Calculated properties

compound & symmetry & case & functional & remark & result \\
\hline
m-ZrO$_{2}$($\bar{1}$11) fluorinated to 18.0 F per nm² & - & reaction Zr* + 4 F* + Hacac(g) → Zr vacancy + ZrF3(acac)(g) + HF(g) at a top Zr atom (originally bonded to 6 F; already out on the surface, 6.4 Å from its lattice site), rebuilt surface geometry, in-plane cell area 1.33 nm² & r2SCAN+rVV10 & this method missed its lab check on which materials etch; the surface has many rebuilt forms, and lower ones may exist; the surface is metastable, as it has a lower form & ΔE$_{rxn}$ per atom removed (overall reaction) 2.30 eV \\
amorphous In-Ga-Zn oxide (In:Ga:Zn = 3:1:1) & - & O atom (neighbours Zn at 1.84 Å (which has 3 O), Zn at 1.89 Å (4 O), In at 2.07 Å (5 O); 2.65 Å from the defect) at an O vacancy (charge 0; the missing O was bonded to 3 In and 1 Zn; nearest metals In at 1.8 Å, In at 2.1 Å, Zn at 2.4 Å, In at 2.4 Å and Ga at 2.9 Å) & r2SCAN with half a core hole & such values missed their lab check; a learned potential made the glass & O K-edge XAS onset shift vs. the same atom in the defect-free structure -0.42 eV; centre-of-gravity shift of the O K-edge absorption spectrum with respect to the same atom in the defect-free cell -0.06 eV \\
product complex of the gas-phase ligand exchange Hf(N(CH3)2)3Cp + AlH3 → HfH(N(CH3)2)2Cp + AlH2(N(CH3)2) & - & total electron spin 0 & PW6B95-D3(BJ)//ωB97X-D3(BJ) & not checked against measurements & relative enthalpy ΔH at 298 K (isolated reactants taken as zero) -172.9 kJ mol⁻¹ \\
aqueous-phase Si–N bond breaking by HF in silicon nitride modeled by the SiF$_{3}$-N(SiH$_{3}$)$_{2}$ cluster & - & 4 added explicit waters, c(etchant) = 1 mol/L, associative path instead of the lowest path located & r2SCAN-D4/SMD//B3LYP-D4 & this method missed its lab check; ωB97M-V's Si-N barriers are far below those from measured etch rates & ΔG‡ at 25 °C (maximum rise in G from the reactants or any prior minimum) 36.0 kJ mol⁻¹ \\
bond-switching model of amorphous SiO$_{2}$ at normal density & - & reaction Si-O + HBr → Si-Br + H-O of one molecule with one Si-O bond, scission of a representative 1.61 Å bond, with 4 O around the attacked silicon and 2 Si subtending 146° at the leaving oxygen & transition-state theory on r2SCAN+rVV10 & not checked against measurements; the glass is a bond-switching model; the attacked bond doesn't fully break; no tunnelling or back reaction & log10 of the pre-exponential factor in s⁻¹ at 25 °C, including the zero-point contribution 12.3; lg k at 400 °C (rate constant k in s⁻¹, reactant molecule already beside the bond) 4.8; log10 of the reaction rate per bond in s⁻¹ at 400 °C, in equilibrium with the gas at 1 bar -11.8; log10 of the pre-exponential factor in s⁻¹ at 400 °C, including the zero-point contribution 12.3; lg k at 900 °C (rate constant k in s⁻¹, reactant molecule already beside the bond) 8.0; log10 of the reaction rate per bond in s⁻¹ at 900 °C, in equilibrium with the gas at 1 bar -4.8 \\
clean m-ZrO$_{2}$($\bar{1}$11) & - & O atom (in C12H10Co2O6; bonded to C, and to Zr of the surface; O-C 1.15 Å, O-surface Zr 2.55 Å) of reacted dicobalt hexacarbonyl tert-butylacetylene (rearranged), adsorbate coverage of 0.75 per nm² & r2SCAN ΔSCF on r2SCAN+rVV10 geometries & not checked against measurements; other products may be lower & initial-state part of the O 1s shift (relative to O bonded to C in gaseous CCTBA) 1.00 eV \\
Zn4SeS3 & P-43m & interstitial Fe, an ordered alloy & r2SCAN with HSE06 band edges & a lower state may be missing; such peaks were too low in GaN & photoluminescence peak energy for radiative recombination of a conduction-band electron with the defect in charge state +2 1.48 eV \\
PbZrO$_{3}$ & Pbam, #55 & potassium atom occupying a zirconium lattice site & HSE06 & this charge state isn't settled & minimum K–O interatomic distance in charge state +3 2.54 Å; K displacement from the ideal lattice site, charge state +3 0.38 Å; minimum K–O interatomic distance in charge state -1 2.46 Å; K displacement from the ideal lattice site, charge state -1 0.59 Å; minimum K–O interatomic distance in charge state -3 2.38 Å; K displacement from the ideal lattice site, charge state -3 0.32 Å \\
amorphous InGaZnO_x (In/Ga/Zn molar ratio 2/3/1) & - & In atom (bonded to 4 O; to 5 O without the defect; 2.44 Å from the defect) at an O vacancy holding one H (charge +1; as H on metal; the missing O was bonded to 2 In and 2 Ga; nearest metals Ga at 1.9 Å, Ga at 2.2 Å, In at 2.4 Å, In at 2.4 Å and Zn at 3.5 Å) & HSE06 on r2SCAN geometries & such values missed their lab check, which had only other elements; a learned potential made the glass & ¹¹⁵In C_Q 424 MHz \\
interstitial hydrogen just below the Co/Si-terminated (110) surface of CoSi$_{2}$ & - & 9.9 H/nm² adlayer (8 per cell), weakest-bound atom placed in its most stable position at most 2.15 Å beneath the surface, all others adsorbed & r2SCAN+rVV10 on rescaled rev-vdW-DF2 geometries & the same calculation in rev-vdW-DF2 missed its lab check on pure metals; reference state: metastable, as a structure with another adatom moved lies lower & relative energy (on-surface hydrogen taken as zero) 1.38 eV \\
H-passivated Ge(110) (one H per top Ge atom) in which 2.2 H/nm² have been swapped for Cl & - & 1.36 nm² surface cell & r2SCAN+rVV10 & this method missed its lab check on level shifts & valence band edge of the top half of the slab, referenced to the vacuum level -5.11 eV; LUMO energy of the top half of the slab with respect to the vacuum level -4.06 eV \\
surface reaction Ti(CH$_{3}$CH(CH$_{3}$)O)4(a) → Ti(CH$_{3}$CH(CH$_{3}$)O)3(a) + CH$_{3}$CH(CH$_{3}$)O(a) on Si-terminated C54-TiSi$_{2}$(111) with a preadsorbed I density of 4.4 nm⁻² & - & surface cell area 1.82 nm² & RPBE//rev-vdW-DF2 & the surface itself rearranges; the layer rearranges into a higher form than its reference, and a lower one may exist; only an estimate, as no saddle converged; the reactant is unbound in this method, so this means little & forward activation barrier from the adsorbed reactant 3.08 eV \\
complexation reaction [Au(C$_{3}$H$_{4}$N$_{2}$)(OH)] + C$_{3}$H$_{3}$N$_{2}$⁻ → [Au(C$_{3}$H$_{3}$N$_{2}$)$_{2}$]⁻ + H$_{2}$O in water & - & ligand, in any protonation state: pyrazole & ωB97M-V/SMD//B3LYP-D4 with 12 explicit outer waters plus a DLPNO-CCSD(T) correction found without them & the same calculation in ωB97M-V/SMD missed its lab check; the method's mean absolute error on like measurements is 2.3 log units & log K for binding at 25 °C 12.7 \\
surface reaction Ir(CH$_{2}$CHCH$_{2}$)(ads) + H(ads) → Ir(ads) + CH$_{3}$CHCH$_{2}$(ads) on Ir(100) & - & - & rev-vdW-DF2 & this method missed its lab check; the saddle is only one stage's, and another may be higher; DFT didn't follow the whole path; an earlier saddle may be higher & activation energy E$_{a}$ (reference: reactants adsorbed separately) 1.12 eV \\
N-for-O substitution in amorphous In-Ga oxide with 1 In to every 5 Ga & - & - & HSE06 (relaxed in HSE06) & a learned potential made the glass; not checked against measurements, and a related check on crystals missed & site-to-site spread (1σ) in the reaction energy of filling V_O from ½N$_{2}$ (empty q = 0, filled q = -1, E$_{F}$ at the CBM) 0.59 eV \\
the aqueous conversion of [Mn(C2H3O2)2(H2O)3] (distorted octahedral, sextet, ligand bound by 3 carboxyl O) to [Mn(C2H3O2)2(H2O)2] (octahedral, sextet, ligand bound by 4 carboxyl O) & - & balanced by liquid water; ligand, in any protonation state: acetate & r2SCAN-D4/SMD//B3LYP-D4 with no outer waters & not checked against measurements & Gibbs energy change under standard-state conditions at 25 °C 4.6 kJ mol⁻¹ \\